Computed values

Formula & Space group & Method & Calculated G0W0+SOC direct band gap [eV] & Calculated ΔE$_g$ (direct minus fundamental, SOC-corrected G0W0) [eV] \\
\hline
monoclinic Ba$_3$Be$_4$Si$_4$B$_4$O$_{21}$ & Pc & G₀W₀@r²SCAN (with r²SCAN's spin-orbit coupling added) & 9.45 & 0.18 \\
B4As3P & Pmn21 & G₀W₀@r²SCAN (with r²SCAN's spin-orbit coupling added) & 1.95 & 0.10 \\
monoclinic Y$_2$Zr$_4$O$_{11}$ & Cm & G₀W₀@r²SCAN (with r²SCAN's spin-orbit coupling added) & 6.29 & 0.20 \\
orthorhombic HgCd$_2$BeTe$_4$ & Pmm2 & G₀W₀@r²SCAN (with r²SCAN's spin-orbit coupling added) & 1.35 & 0.00 \\
Ca3Al2Si3O12 & Ia-3d & G₀W₀@r²SCAN & 8.56 & 0.00 \\
NaBi4Mg2O4F9 & Cc & G₀W₀@r²SCAN (with r²SCAN's spin-orbit coupling added) & 4.69 & 0.00 \\
hexagonal WMoSe$_2$S$_2$ & P$\bar{6}$m2 & G₀W₀@r²SCAN (with r²SCAN's spin-orbit coupling added) & 1.34 & 0.12 \\
pyrite-type ruthenium disulfide & - & G₀W₀@r²SCAN (with r²SCAN's spin-orbit coupling added) & 1.53 & 0.21 \\
2H-silicon carbide & P6$_3$mc & G₀W₀@r²SCAN & 5.41 & 1.89 \\
Th2GeO6 & Ccce & G₀W₀@r²SCAN (with r²SCAN's spin-orbit coupling added) & 6.73 & 0.00 \\
Lu2Zr4O11 & Cm & G₀W₀@r²SCAN (with r²SCAN's spin-orbit coupling added) & 6.11 & 0.14 \\
Lu2Sn2O7 & Fd-3m & G₀W₀@r²SCAN (with r²SCAN's spin-orbit coupling added) & 5.04 & 0.00 \\